## FeNi in R-3m, (10-10)-oriented surface, 5.0 Å film
PBE results
net magnetic moment μ: 1.80 Bohr magnetons per atom

## PtCrSb2 in P-3m1
PBEsol results
net magnetic moment μ: 0.83 Bohr magnetons per atom

## FeCuSrO3 in Amm2, (010)-oriented surface, 3.9 Å film
PBE results
net magnetic moment μ: 0.60 Bohr magnetons per atom

## NiCoFe2 in P4/mmm, (110)-oriented surface, 6.8 Å film
PBE results
net magnetic moment μ: 1.86 Bohr magnetons per atom

## MoTa, (100)-oriented slab, about 10 Å thick, with W for the outermost Ta
PBE results
remark: doubtful
net magnetic moment μ: 0.22 Bohr magnetons per atom

## Cu5Co in P2/m, (001)-oriented surface, 6.2 Å film
RPBE results
net magnetic moment μ: 0.25 Bohr magnetons per atom

## TiNbO4 in I-4m2, (100) surface, 5.9 Å film
PBE results
net magnetic moment μ: 0.06 Bohr magnetons per atom

## SnFe3, (0001)-oriented slab, about 8 Å thick
WC results
net magnetic moment μ: 1.67 Bohr magnetons per atom

## hafnium dioxide, (001)-oriented slab, about 8 Å thick, with V for the outermost Hf
PBEsol results
net magnetic moment μ: 0.13 Bohr magnetons per atom

## NiCoFe in I4mm, (100)-oriented surface, 3.7 Å film
WC results
net magnetic moment μ: 1.82 Bohr magnetons per atom

## Co3Fe2Ni in Pmm2, (110) surface, 6.0 Å film
PBEsol results
net magnetic moment μ: 1.84 Bohr magnetons per atom

## rhombohedral chromic bromide
TPSS results
net magnetic moment μ: 0.75 Bohr magnetons per atom
observed: saturation moment per atom 0.75 μB (BiI3 type, saturation magnetization, easy axis c)

## fcc nickel, (111)-oriented surface, 16.2 Å film
PBE results
net magnetic moment μ: 0.64 Bohr magnetons per atom

## Sn2CoMn in Fm-3m, (110)-oriented surface, 8.9 Å film
PBEsol results
remark: not the ground state
net magnetic moment μ: 1.01 Bohr magnetons per atom

## Ni3Fe4 in C2/m
RPBE results
net magnetic moment μ: 1.78 Bohr magnetons per atom

## rock-salt erbium monoarsenide
PBEsol results
remark: not the ground state
net magnetic moment μ: 1.38 Bohr magnetons per atom